Computed values

Formula, Space group, Functional, Remark, Elastic constant C11 [GPa], Elastic constant C12 [GPa], Elastic constant C13 [GPa], Elastic constant C33 [GPa], Elastic constant C44 [GPa]
CdHfN2, R-3m, PET-OMat-S (machine-learned potential), doubtful: the cell is unstable against strain in DFT, 248.7, 71.78, 77.90, 410.3, -10.56
TaAu2, I4/mmm, PET-OMAD-S (machine-learned potential), doubtful: the cell is unstable against strain in DFT, 197.1, 252.4, 174.2, 289.1, 98.34
TlAgSe, P4/nmm, SG4, -, 52.11, 22.75, 31.45, 42.52, -0.48
Li2AuCu3, P4/mmm, MACE-MPA-0 (machine-learned potential), doubtful: the cell is unstable against strain in DFT, 42.44, 74.29, 60.50, 120.3, 36.19
YNbGe, P4/nmm, r²SCAN, doubtful: the cell is unstable against strain in DFT, 128.2, 136.3, 63.02, 187.9, 66.21
LiN3, R-3m, PBEsol, doubtful: the cell is unstable against strain in DFT, 56.81, 19.19, 17.27, 163.7, -15.27
Mg3GaN3, P4/mmm, HISS, -, 267.4, 6.62, 46.37, 307.1, -2.49
AuCu2Sn, P3m1, PET-OMat-S (machine-learned potential), -, 83.53, 90.60, 81.47, 127.2, -4.14
Ag2HgSiO4, I-42m, SevenNet-0 (machine-learned potential), -, 105.6, 86.05, 78.07, 120.8, -29.02
Ba2ScBiO6, R-3, MACE-MPA-0+D3(BJ) (machine-learned potential), doubtful: the cell is unstable against strain in DFT, 119.2, 177.9, 77.39, 215.5, 50.05
BaIrH6, R-3m, SevenNet-0 (machine-learned potential), -, 42.27, 26.68, 22.08, 66.98, -4.63
CsAu2RhCl6, R-3, PBEsol, doubtful: the cell is unstable against strain in DFT, 16.05, 27.31, 14.54, 16.87, 3.88